Computed values

1. α-Ga2O3 [R-3c], Ca on Ga's site: r2SCAN (remark: this charge state isn't settled) Q_Bader(Ca), q = +3 1.55 e
2. interstitial N2 molecule in a-GaZnO with Ga:Zn = 1:2, mean over positions adjacent to cavities, electron chemical potential at the CBM, measured from N2 gas: DD-PBE0 (remark: a learned potential made the glass; not checked against measurements; without dispersion) formation energy of the defect in the 0 charge state 0.55 eV
3. C [Fd-3m, no. 227], substitutional Li, charge -1, spin 1, about Cs symmetry, nucleus: C with 3 C at 1.47 to 1.49 Å and 1 Li at 1.68 Å, 2.85 Å from the atom with the most spin: HSE06 isotropic ¹³C hyperfine coupling constant 13.8 MHz, ¹³C anisotropic hyperfine parameter b (A∥ = a + 2b) 7.37 MHz, site spin magnetisation (Voronoi-cell integration) 0.114 electrons, atomic s spin population ρs (PAW sphere) 0.006 electrons, atomic p spin population ρp (PAW sphere) 0.077 electrons
4. amorphous Si:H at 10 at.% H concentration (cell composition H12Si108), reaction Si-H + HCl → Si-Cl + H2 of one molecule with one Si-H bond, reacting bond 1.49 Å long, chosen for a low transition-state energy, attacked atom Si bonded to H (1.49 Å) and three Si (2.34, 2.36, 2.37 Å), leaving atom H bonded to 1 Si: PBE0-D3(BJ) on r2SCAN+rVV10 geometries (remark: a learned potential made the glass) calculated electronic gap of the cell at k = 0 before the gas molecule enters 2.33 eV, calculated cell bandgap at the Γ point with the molecule adjacent, prior to reaction 2.33 eV, calculated HOMO–LUMO gap of the product cell at Γ 2.31 eV
5. a 6-layer stack of BN in Ab Bc Ca Bc Ca Ab stacking, sites lettered from the bottom, anions in capitals: r2SCAN+rVV10 (remark: not checked against measurements) mean on-site electrostatic potential of layer 5 with respect to that of layer 4 (layers labeled from the bottom) 118.5 mV, transferred electron density Δn from layer 4 (lower) to layer 5 (upper) -3.25 ×10¹² cm⁻², mean on-site electrostatic potential of layer 6 with respect to that of layer 5 (layers labeled from the bottom) 94.0 mV, transferred electron density Δn from layer 5 (lower) to layer 6 (upper) -2.95 ×10¹² cm⁻²
6. LaCl3 surface with (10-10) orientation, top La atom (originally bonded to 8 Cl) carrying 1 DME (DME = 1,2-dimethoxyethane), surface area of 1.96 nm² per cell: r2SCAN+rVV10 atomic charge of La from Bader analysis 2.19 e, total ligand charge by Bader partitioning 0.08 e, La atom outward displacement 0.26 angstrom, shortest La–surface bond length 2.90 angstrom, no. of La-surface bonds left 7
7. a-SiO2 surface at a coverage of 4.1 OH/nm², band of the Si-O stretch of OH bonded to Si (the 3rd highest in wavenumber of 3 such; 2 modes per cell) at the reacting site after the step O-SiHCl2* + H2O → O-SiHCl(OH)* + HCl (earlier: SiHCl3 binds at O-H and loses Cl as HCl), in-plane cell area of 1.5 nm²: rev-vdW-DF2 (remark: such values missed their lab check in r2SCAN+rVV10; one small patch, and a learned potential made the glass; the product may have lower forms) intensity-weighted band center in the harmonic approximation 893 1/cm
8. ScSi(010) surface reaction cyclo[CH(SiCl2)CHCHCHCH](ad) → cyclo[CH(SiCl)CHCHCHCH](ad) + Cl(ad) (Sc/Si-terminated, axis convention c < a < b): optB88-vdW//rev-vdW-DF2 (remark: not checked against measurements) reaction energy with each species adsorbed separately -0.24 eV